Computed values

[r2SCAN+U+rVV10] Ti₈O₁₃ (titanium oxide) in R3̄: maximum local magnetic moment = 0.62 μ_B, magnetisation μ_0M = 0.00 T, energy advantage of parallel spin alignment over the best alternative arrangement = -8 meV per magnetic atom
[r2SCAN] V5Cr in Cmmm: maximum local magnetic moment = 1.11 μ_B, magnetisation μ_0M = 0.18 T, unsigned degree of spin polarisation at E_F = 3 %, energy advantage of parallel spin alignment over the best alternative arrangement = -13 meV per magnetic atom
[r2SCAN] Fe₁₅NiP₆₄ (iron nickel phosphide) in C2: maximum local magnetic moment = 0.79 μ_B, magnetisation μ_0M = 0.00 T, energy advantage of parallel spin alignment over the best alternative arrangement = -5 meV per magnetic atom
[HSE06] Ca₂Fe₂O₅ (calcium iron oxide) in Ima2: maximum local magnetic moment = 3.92 μ_B, magnetisation μ_0M = 0.00 T, energy advantage of parallel spin alignment over the best alternative arrangement = -223 meV per magnetic atom [observed: Ca2Fe2O5 (Pnma): ordered moment 4.5 μB (for Fe, 4.2 K)]
[r2SCAN] intermetallic Ti₂ZnIn in P4/mmm: maximum local magnetic moment = 0.99 μ_B, magnetisation μ_0M = 0.00 T, unsigned degree of spin polarisation at E_F = 0.00 %, energy advantage of parallel spin alignment over the best alternative arrangement = -36 meV per magnetic atom
[r2SCAN+U] TiWO4 in P2/m: maximum local magnetic moment = 0.86 μ_B, magnetisation μ_0M = 0.00 T, energy advantage of parallel spin alignment over the best alternative arrangement = -90 meV per magnetic atom
[r2SCAN+U] BiZn₂FeTi₂P₆O₂₄ in R3 (remark: the magnetic order is undecided): maximum local magnetic moment = 4.00 μ_B, magnetisation μ_0M = 0.13 T, energy advantage of parallel spin alignment over the best alternative arrangement = 0.0 meV per magnetic atom
[r2SCAN] Nb2Co12P7 in P-6: maximum local magnetic moment = 1.26 μ_B, magnetisation μ_0M = 0.49 T, unsigned degree of spin polarisation at E_F = 3 %, energy advantage of parallel spin alignment over the best alternative arrangement = 26 meV per magnetic atom
[r2SCAN] intermetallic Zr₃Ga₂ in P4/mbm: maximum local magnetic moment = 0.57 μ_B, magnetisation μ_0M = 0.00 T, unsigned degree of spin polarisation at E_F = 0.00 %, energy advantage of parallel spin alignment over the best alternative arrangement = -37 meV per magnetic atom
[r2SCAN] Zr₂Fe₃Ge (zirconium iron germanide) in P6₃/mmc: maximum local magnetic moment = 2.34 μ_B, magnetisation μ_0M = 0.59 T, unsigned degree of spin polarisation at E_F = 29 %, energy advantage of parallel spin alignment over the best alternative arrangement = 9 meV per magnetic atom
[r2SCAN] Cu₂MnTe₃ (copper manganese telluride) in P2₁/m: maximum local magnetic moment = 3.90 μ_B, magnetisation μ_0M = 0.28 T, unsigned degree of spin polarisation at E_F = 54 %, energy advantage of parallel spin alignment over the best alternative arrangement = 17 meV per magnetic atom
[r2SCAN+U] Sr₇Cu₈NiO₁₆ (strontium copper nickel oxide) in Cm (remark: the magnetic order is undecided): maximum local magnetic moment = 1.70 μ_B, magnetisation μ_0M = 0.06 T, energy advantage of parallel spin alignment over the best alternative arrangement = -66 meV per magnetic atom